Computed values

fourth TS on the aqueous pathway for HF$_{2}$⁻-induced Si–O bond cleavage in the SiF$_{3}$–OSiH$_{3}$ cluster representing SiO$_{2}$, 6 further explicit waters, etchant at 1 mol/L, associative path; at this point: Si-O breaks by ωB97M-V/SMD//B3LYP-D4 => IAO atomic charge at the Si centre 2.09 e, leaving O atom charge (IAO) -0.90 e
hydroxylated α-cristobalite SiO$_{2}$(101) (single silanols, 4.9 OH/nm²), C atom (in C12H14O3Y; bonded to 3 C and Y; C-C 1.41 to 1.49 Å, C-Y 2.71 Å) of the adsorbed product of the step O-Y(MeCp)2* + O3 → O-Y(MeCp)(MeCpO3)* (earlier: Y(MeCp)3 binds at O-H and loses MeCp as MeCpH), coverage 0.61 per nm² by HSE06 ΔSCF on r2SCAN+rVV10 geometries (remark: its lab check passed, but had no case like this; the product may have lower forms) => binding energy E$_{b}$ of the carbon 1s level with respect to the vacuum level of the surface without adsorbates (calibrated to one measured line) 290.60 eV
α-alumina in R-3c, rhombohedral, nearest-neighbor F$_\text{O}$–C$_\text{Al}$ pair, charge +3, spin 1/2, about C1 symmetry, nucleus: Al with 6 O at 1.83 to 2.00 Å, 1.88 Å from the atom with the most spin by PBEsol on HSE06 geometries (remark: the isotropic part lacks core polarization) => a$_{iso}$(²⁷Al) -18.5 MHz, ²⁷Al dipolar hyperfine coupling b (A$_{∥}$ = a$_{iso}$ + 2b) 0.53 MHz
Al(dmap) adsorbed on Al/Cu-terminated θ-CuAl2(101), dmap: 1-dimethylamino-2-propoxide by RPBE//rev-vdW-DF2 (remark: the same calculation in rev-vdW-DF2 missed its lab check) => ΔE$_{f}$ (vs. Al(s), CH$_{4}$(g), H$_{2}$O(g), NH$_{3}$(g), H$_{2}$(g)) 4.32 eV
pristine MgO (100) facet, surface O atom (bonded to 4 Mg, and to Zr of the adsorbate; 0.4 Å above the adsorbate-free surface's top heavy atom) beside intact adsorbed Zr(NMe2)4, coverage 0.71 per nm² by r2SCAN ΔSCF on r2SCAN+rVV10 geometries (remark: its lab check passed, but had no case like this) => binding energy E$_{b}$ of the oxygen 1s level with respect to the vacuum level of the surface without adsorbates (calibrated to one measured line) 534.00 eV, O 1s binding energy shift relative to the substrate peak 0.13 eV, initial-state contribution to the O 1s core-level shift relative to the substrate peak 0.75 eV, screening component of the substrate-referenced oxygen 1s binding-energy shift -0.62 eV
gaseous GaMe(NiPr2), name: (diisopropylamido)(methyl)gallium by binary-encounter-Bethe (BEB) theory on G0W0 levels//ωB97X-D3(BJ) (remark: not checked against measurements) => electron-impact ionization rate constant (Maxwellian EEDF, T$_{e}$ = 2 eV) 1.1e-15 m³/s, electron-impact ionization rate constant (Maxwellian EEDF, T$_{e}$ = 3 eV) 6.9e-15 m³/s, electron-impact ionization rate constant (Maxwellian EEDF, T$_{e}$ = 5 eV) 4e-14 m³/s, electron-impact ionization rate constant (Maxwellian EEDF, T$_{e}$ = 10 eV) 1.9e-13 m³/s
non-crystalline In-Zn oxide of metal composition In:Zn = 1:2, O atom (bonded to 2 In and 2 Zn; 3.39 Å from the defect) at an O vacancy (charge 0; the missing O was bonded to 2 In and 2 Zn; nearest metals Zn at 1.7 Å, In at 2.1 Å, In at 2.1 Å, Zn at 2.7 Å and Zn at 3.3 Å) by HSE06 on r2SCAN geometries (remark: such values missed their lab check; a learned potential made the glass; it may ionize in a larger cell) => C_Q(¹⁷O) 2.32 MHz
non-crystalline In-Ga oxide of metal composition In:Ga = 2:1, In atom (bonded to 6 O; 3.87 Å from the defect) at two interstitial H from a split H2 (charge 0; as one H on metal and a hydroxyl; the metals nearest to either H are In at 1.8 Å, Ga at 2.6 Å, In at 2.7 Å, In at 2.7 Å and In at 2.8 Å) by LAK on r2SCAN geometries (remark: such values missed their lab check, which had only other elements; a learned potential made the glass) => indium-115 quadrupolar coupling C_Q 167 MHz